| crystal | system | method | remark | shortest pseudocubic lattice parameter [angstrom] | intermediate pseudocubic lattice parameter [angstrom] | largest pseudocubic lattice parameter [angstrom] |
|---|---|---|---|---|---|---|
| monoclinic (P21/c) Hf0.5Zr0.5O2 | clamped to the polar phase's (101) plane at -1% biaxial strain, in its own lowest orientation, one quasi-random Hf16Zr16O64 cell | r²SCAN | not checked against measurements; the monoclinic phase is strongly distorted | 5.000 | 5.186 | 5.515 |
| monoclinic HfO₂ (P21/c) alloyed with Si at 6.25% of the metal sites | clamped to the polar phase's (111) plane at +1% biaxial strain, in its own lowest orientation, one quasi-random Hf30Si2O64 cell | r²SCAN+rVV10 | not checked against measurements; the monoclinic phase is strongly distorted | 5.034 | 5.144 | 5.382 |
| t-Hf₀.₇₅Zr₀.₂₅O₂:Sr (P42/nmc) with 3.12% Sr on the cation sublattice and 1.56% charge-compensating V_O on the O sublattice | stress-free, one quasi-random Hf23Zr8SrO63 cell | GGA-PBEsol | not checked against measurements; the tetragonal cell is distorted, and is tetragonal only on average | 5.089 | 5.098 | 5.127 |
| o-HfO₂ (Pca2₁, polar) with 3.12% of O sites vacant and uncompensated | clamped to the polar phase's (111) plane at -2% biaxial strain, in its own lowest orientation, Hf32O62 cell | GGA-PBEsol | not checked against measurements | 4.979 | 4.987 | 5.179 |